When the Br⁻ + SiHI2⁺ ion-pair channel of gas-phase SiHBrI2 under electron impact is calculated with r2SCAN-D4//ωB97X-D3(BJ) (remark: not checked against measurements), the thermochemical onset at 0 K is 7.80 eV. When the gas-phase dissociative ionization e⁻ + SiF2(OEt) → SiF(OEt) + F⁺ + 2 e⁻ is calculated with ωB97M-V//ωB97X-D3(BJ) (remark: not checked against measurements), the thermochemical onset at 0 K is 21.72 eV. We ran PBE0-D3(BJ)//ωB97X-D3(BJ) on the gas-phase ion-pair formation e⁻ + GaMe2(OMe) → GaMe(OMe)⁺ + CH3⁻ + e⁻ (remark: not checked against measurements) and found that its thermochemical onset at 0 K is 9.75 eV. When the gas-phase dissociative ionization e⁻ + GeMe3Cl → GeMe2Cl + CH3⁺ + 2 e⁻ is calculated with PBE0-D3(BJ)//ωB97X-D3(BJ) (remark: not checked against measurements), the thermochemical onset at 0 K is 13.31 eV. When the gas-phase ion-pair formation e⁻ + Zr(NMe2)2(OH)2 → Zr(NMe2)(OH)2⁺ + NMe2⁻ + e⁻ is calculated with r2SCAN-D4//ωB97X-D3(BJ) (remark: not checked against measurements), the thermochemical onset at 0 K is 8.90 eV. When the gas-phase ion-pair formation e⁻ + Mo(EtCp)2H → Mo(EtCp)2⁺ + H⁻ + e⁻ is calculated with ωB97M-V//ωB97X-D3(BJ) (remark: not checked against measurements), the thermochemical onset at 0 K is 7.53 eV. When the gas-phase dissociative electron attachment e⁻ + ScCl2(NHMe) → ScCl(NHMe)⁻ + Cl is calculated with ωB97M-V//ωB97X-D3(BJ) (remark: not checked against measurements), the thermochemical onset at 0 K is 4.35 eV. We ran ωB97M-V//ωB97X-D3(BJ) on the gas-phase ion-pair formation e⁻ + AlMe(OSiH3) → Al(OSiH3)⁺ + CH3⁻ + e⁻ (remark: not checked against measurements) and found that its thermochemical onset at 0 K is 10.19 eV. We ran ωB97M-V//ωB97X-D3(BJ) on the gas-phase dissociative electron attachment e⁻ + Al(iBu) → Al⁻ + iBu (remark: not checked against measurements) and found that its thermochemical onset at 0 K is 2.55 eV. We ran ωB97M-V//ωB97X-D3(BJ) on the gas-phase dissociative electron attachment e⁻ + MgEt2 → MgEt + C2H5⁻ (remark: not checked against measurements) and found that its thermochemical onset at 0 K is 2.64 eV. We ran r2SCAN-D4//ωB97X-D3(BJ) on the gas-phase dissociative electron attachment e⁻ + ZrClBr → ZrBr + Cl⁻ (remark: not checked against measurements; a ground state's spin is unsure) and found that its thermochemical onset at 0 K is 1.70 eV. We ran ωB97M-V//ωB97X-D3(BJ) on the gas-phase reaction e + TiCl3(NH3) → NH3⁺ + TiCl3 + 2e (remark: not checked against measurements) and found that its thermochemical onset at 0 K is 11.41 eV. We ran PBE0-D3(BJ)//ωB97X-D3(BJ) on the gas-phase dissociative ionization e⁻ + NbOBr2 → NbBr2 + O⁺ + 2 e⁻ (remark: not checked against measurements) and found that its thermochemical onset at 0 K is 20.96 eV. When the gas-phase ion-pair formation e⁻ + ZrCl2(OiPr) → ZrCl(OiPr)⁺ + Cl⁻ + e⁻ is calculated with B2GP-PLYP-D3(BJ)//ωB97X-D3(BJ) (remark: not checked against measurements), the thermochemical onset at 0 K is 8.16 eV. When the gas-phase dissociative electron attachment e⁻ + SiMe(NHMe) → Si(NHMe)⁻ + CH3 is calculated with ωB97M-V//ωB97X-D3(BJ) (remark: not checked against measurements; a ground state's spin is unsure), the thermochemical onset at 0 K is 3.23 eV. We ran ωB97M-V//ωB97X-D3(BJ) on dissociative electron attachment to gas-phase PH3 yielding H⁻ and PH2 (remark: not checked against measurements) and found that its thermochemical onset at 0 K is 2.74 eV. We ran PBE0-D3(BJ)//ωB97X-D3(BJ) on the gas-phase dissociative ionization e⁻ + NiCl2(NCMe) → NiCl2 + MeCN⁺ + 2 e⁻ (NCMe: acetonitrile) (remark: not checked against measurements) and found that its thermochemical onset at 0 K is 12.72 eV. When the gas-phase ion-pair formation e⁻ + GaMe2(hfac) → GaMe(hfac)⁺ + CH3⁻ + e⁻ (hfac: hexafluoroacetylacetonato) is calculated with r2SCAN-D4//ωB97X-D3(BJ) (remark: not checked against measurements), the thermochemical onset at 0 K is 9.67 eV. We ran ωB97M-V//ωB97X-D3(BJ) on the gas-phase dissociative ionization e⁻ + SbHBr2 → SbBr2⁺ + H + 2 e⁻ (remark: not checked against measurements) and found that its thermochemical onset at 0 K is 10.69 eV. We ran CCSD(T)//ωB97X-D3(BJ) on the F⁻ + MoF3(NH2)⁺ ion-pair channel of gas-phase MoF4(NH2) under electron impact (remark: not checked against measurements; some of this molecule's thresholds have a large triples correction) and found that its thermochemical onset at 0 K is 9.44 eV. When the gas-phase dissociative electron attachment e⁻ + Ru(CO)3(CNMe) → Ru(CO)3 + CNMe⁻ (as loosely held pieces) (CNMe: methyl isocyanide) is calculated with PBE0-D3(BJ)//ωB97X-D3(BJ) (remark: not checked against measurements), the thermochemical onset at 0 K is 2.40 eV. We ran ωB97M-V//ωB97X-D3(BJ) on the gas-phase DEA channel GeF3(OH) + e⁻ → GeF3⁻ + OH (remark: not checked against measurements) and found that its thermochemical onset at 0 K is 0.53 eV. When the gas-phase dissociative ionization e⁻ + GaH3(NCMe) → GaH3⁺ (as loosely held pieces) + MeCN + 2 e⁻ (NCMe: acetonitrile) is calculated with PBE0-D3(BJ)//ωB97X-D3(BJ) (remark: not checked against measurements), the thermochemical onset at 0 K is 10.69 eV. We ran ωB97M-V//ωB97X-D3(BJ) on the O⁻ + PCl2⁺ ion-pair channel of gas-phase POCl2 under electron impact (remark: not checked against measurements) and found that its thermochemical onset at 0 K is 11.81 eV.